Computed values

monoclinic Sc2PbGe (space group No. 6) was studied in PET-OMAD-S (machine-learned potential), where its highest zone-centre vibration of the computed cell equals 259.1 cm⁻¹ and its energy of mixing from ScPb and ScGe in the Cmcm structure equals 88.60 meV/atom.
rhombohedral NaRhF6 (space group No. 148) was studied in BLYP (remark: doubtful: it includes the strain energy of another functional's geometry), where its formation energy equals -1.9 eV/atom.
Within r²SCAN+D3(BJ), orthorhombic ordered Mg0.2Cd0.8Te (space group No. 44) is found to have a mean electron effective mass of 0.12 m_e.
orthorhombic ordered Sr0.5Ca0.5ZrO3 (space group No. 44) was studied in HSE03+SOC, where its volume equals 13 Å³/atom.